{"compound": "yavapaiite-type BaGeP2O8", "space_group": "C2/m", "system": "Cl substituting for O (4-fold site), 1 in 24", "method": "SevenNet-0+D3(BJ) (machine-learned potential)", "substitution energy [eV]": 2.60}
{"compound": "Ni2CoS4", "space_group": "I41/amd", "system": "substitutional Fe impurity at the Co site, 1/4 substitution", "method": "PET-OMat-S (machine-learned potential)", "substitution energy [eV]": 0.03}
{"compound": "YScInN3", "space_group": "I4mm", "system": "C substituting for N (next to 4 In, 1 Sc and 1 Y), 1 in 15", "method": "r²SCAN", "substitution energy [eV]": 3.31}
{"compound": "Mn3Cd2Te5", "space_group": "Cm", "system": "substitutional Se impurity at the Te site (site 4 of 5), 1/15 substitution", "method": "r²SCAN", "remark": "not the ground state; doubtful: it includes the strain energy of another functional's geometry", "substitution energy [eV]": -0.47}
{"compound": "Al2Ga5PAs6", "space_group": "Cm", "system": "substitutional Sb impurity at the As site (site 5 of 6), 1/18 substitution", "method": "PBEsol", "remark": "doubtful", "substitution energy [eV]": 0.61}
{"compound": "Zr2SSeTe2", "space_group": "P3m1", "system": "substitutional As impurity at the Te site (site 1 of 2), 1/8 substitution", "method": "PBE+D3(BJ)", "substitution energy [eV]": 1.01}
{"compound": "CrN (chromium nitride)", "space_group": "I4/mmm", "system": "substitutional S impurity at the N site, 1/16 substitution", "method": "PBE", "substitution energy [eV]": 1.99}
{"compound": "Ta3VO10", "space_group": "Amm2", "system": "Mo substituting for Ta (site 3 of 3), 1 in 9", "method": "PBEsol", "substitution energy [eV]": 2.57}
{"compound": "SnSi2O6", "space_group": "C2", "system": "substitutional In impurity at the Sn site, 1/4 substitution", "method": "PBEsol", "substitution energy [eV]": 2.39}
{"compound": "B2 AlRh", "space_group": "Pm-3m", "system": "Mn substituting for Al, 1 in 16", "method": "PBE", "substitution energy [eV]": 1.26}
{"compound": "SnGe", "space_group": "P3m1", "system": "Mn substituting for Sn (site 3 of 4), 1 in 16", "method": "rev-vdW-DF2", "remark": "doubtful: it includes the strain energy of another functional's geometry", "substitution energy [eV]": 1.30}
{"compound": "ordered Sc0.6In0.4N", "space_group": "R-3m", "system": "substitutional Sn impurity at the In site, 1/6 substitution", "method": "optB88-vdW", "remark": "doubtful: it includes the strain energy of another functional's geometry", "substitution energy [eV]": 1.09}
{"compound": "delafossite CuInO2", "space_group": "R-3m", "system": "Sn substituting for In, 1 in 7", "method": "PBEsol", "remark": "doubtful: it includes the strain energy of another functional's geometry", "substitution energy [eV]": 0.45}
{"compound": "ordered Sn0.5Ge0.5O2", "space_group": "P-421m", "system": "substitutional Ag impurity at the Sn site, 1/4 substitution", "method": "r²SCAN", "remark": "doubtful", "substitution energy [eV]": 6.71}
{"compound": "ZnCr2S4 (zinc thiochromite)", "space_group": "I41/amd", "system": "substitutional Ga impurity at the Zn site, 1/4 substitution", "method": "PBE", "substitution energy [eV]": 0.53}
{"compound": "Ge2SbAlTe5", "space_group": "P3m1", "system": "substitutional Cd impurity at the Al site, 1/4 substitution", "method": "PBEsol", "remark": "doubtful: it includes the strain energy of another functional's geometry", "substitution energy [eV]": 0.50}